First-principles data

* tungsten (space group Im-3m), ordered alloy with vanadium at a site fraction x = 1/16 on the tungsten sublattice, W15V (Pm-3m), neutral cell, [100] uniaxial tension with lateral and shear stresses relaxed: r²SCAN length of the most stretched W–W bond at 12.5% tensile strain 3.579 Å, length of the most stretched W–W bond at 15% tensile strain 3.678 Å, length of the most stretched W–W bond at 17.5% tensile strain 3.784 Å, length of the most stretched W–W bond at 18.8% tensile strain 3.844 Å, length of the most stretched W–W bond at 20% tensile strain 3.896 Å